DFT results

NaRbPH in P3m1, trigonal
functional: WC
remark: without LO-TO splitting
highest-frequency Γ mode without LO–TO splitting: 2107 cm⁻¹

L10 FeNi in P4/mmm, tetragonal, +1.5% equibiaxial strain in (110), other strain components zero
functional: HSE03
calculated band gap: 0.0 eV

BiAg₄K₂As in Pmm2, orthorhombic
functional: HSE06 hybrid DFT
density of states N(E) averaged over approximately EF ± 0.2 eV: 0.069 states/eV per atom
arithmetic mean of the Voigt and Reuss shear moduli: 9.24 GPa
Hill-averaged Young's modulus: 24.12 GPa
Voigt-Reuss-Hill Poisson ratio ν_VRH: 0.305
longitudinal sound speed in the polycrystalline material: 2.394 km s⁻¹
transverse acoustic velocity vT in polycrystalline form: 1.268 km s⁻¹

wurtzite BeTe, external pressure of 2 GPa
functional: PET-OMat-S (machine-learned potential)
cell volume per atom: 22 A^3/atom

CdLi₂SiTe₄ in I4̄2m, tetragonal
functional: r2SCAN meta-GGA
calculated band gap: 1.7 eV

ZnCd2S3 in Cmc21
functional: GGA-PBEsol
static dielectric constant: 9

ZnHgRb₂F₆ in Fm3̄m, cubic
functional: PET-MAD-S 1.6 (machine-learned potential)
longitudinal sound speed in the polycrystalline material: 4.185 km s⁻¹
transverse acoustic velocity vT in polycrystalline form: 2.033 km s⁻¹
θD from elastic constants: 269.8 K

Ga₂BaAs₂ in R3̄m, rhombohedral
functional: PET-OMat-S (machine-learned potential)
C44: 37.30 GPa
Voigt-Reuss-Hill Poisson ratio ν_VRH: 0.219
longitudinal sound speed in the polycrystalline material: 4.154 km s⁻¹
transverse acoustic velocity vT in polycrystalline form: 2.492 km s⁻¹
θD from elastic constants: 273.7 K